unsupported (-111) nanosheet comprising 6 cationic layers of m-Hf0.5Zr0.5O2 (P21/c), Hf and Zr in alternate planes, bare, doped with 1 Si for Hf per 44 Å² cell, dopants in the second cation layer; one-shot HSE06 on r2SCAN+rVV10 orbitals and geometries (remark: the same calculation in r2SCAN+rVV10 missed its lab check); E_seg(Si) relative to a mid-film site (negative means segregation is preferred) 0.007 eV per Si
substrate-free ZrO2 film with a thickness of 6 cation layers, cut parallel to the (001) plane of the polar Pca21 crystal, 1 Si_Zr per 1×2 surface cell (53 Å²) in cation layer 1 from the P+ surface, 2 × (OH⁻ on P+, H⁺ on P−) adsorbed per cell, polar axis ∥ [001]; PBEsol on r2SCAN+rVV10 geometries (remark: the same calculation in r2SCAN+rVV10 missed its lab check); E_seg(Si) relative to a mid-film site (negative means segregation is preferred) -1.028 eV per Si
t-HfO2 (101) slab in vacuum (P42/nmc, 6 cation layers), indexed on a 3.6 × 3.6 × 5.2 Å cell, 1×2 cell, bare, doped with 1 Si for Hf per 89 Å² cell, dopants in the outermost cation layer; r2SCAN+rVV10 (remark: this method missed its lab check; the doped film is only metastable); E_seg(Si) relative to a mid-film site (negative means segregation is preferred) -0.263 eV per Si